ScGa₃O₆ [Cm, no. 8] / r²SCAN / atomic volume: 11.1 Å³ per atom
Cu3MoO6 [P-1] / r²SCAN / site magnetic moment (max.): 0.57 μ_B / magnetisation μ0M: 0.00 T / ferromagnetic stabilization energy relative to the lowest competing magnetic order: -37 meV per magnetic atom
HfMoFe4Ga2 [P4/mmm] / r²SCAN / formation energy from the elements: -0.08 eV atom⁻¹
LaMn₂SiC [Cmcm, no. 63] / r²SCAN / shear modulus: 73 GPa / tensile modulus: 173 GPa
Ga2MoO6 [Pbcn] / r²SCAN / atomic volume: 10.4 Å³ per atom
CaTiO [P-3m1] / r²SCAN / calculated density: 3.68 g/cm3 / cohesion energy: 4.98 eV atom⁻¹ / electronic density of states at the Fermi level N(EF): 0.464 per eV per atom
Sc₂TiMnRh₂ [P-3m1, no. 164] / r²SCAN / formation energy from the elements: -0.62 eV atom⁻¹
fcc gold, (111) surface / r²SCAN / specific surface energy: 0.87 J/m^2; vs lab value: Au (Fm-3m): mean surface energy = 1.39 J/m² (at the melting point)
Y₃AlH₄ [P4/mmm, no. 123] / r²SCAN / formation energy from the elements: -0.72 eV atom⁻¹
Bi₂Mn₂O₃S₂ [I4/mmm, no. 139] / r2SCAN+rVV10 (remark: with spin-orbit coupling) / energy above the lowest-energy combination of other phases: 114 meV/atom
CsLaSn₄S₁₀ [P-1, no. 2] / r2SCAN+rVV10 / calculated density: 4.08 g/cm3 / energy above the lowest-energy combination of other phases: 43 meV/atom / cohesion energy: 4.03 eV atom⁻¹
Re₂FeB [P6₃/mmc, no. 194] / r²SCAN / atomic volume: 12.5 Å³ per atom
SiNF [Pca2₁, no. 29], without spin polarization / r2SCAN+rVV10 / calculated density: 2.99 g/cm3 / cohesion energy: 5.73 eV atom⁻¹
TiBN₂ [Amm2, no. 38] / r²SCAN / formation energy from the elements: -1.58 eV atom⁻¹
AlSi₃N₅ [Pna2₁, no. 33] / r²SCAN / atomic volume: 10.7 Å³ per atom
Cu4MgO3 [Immm] / r²SCAN / magnetic moment per atom: 0.00 Bohr magnetons per atom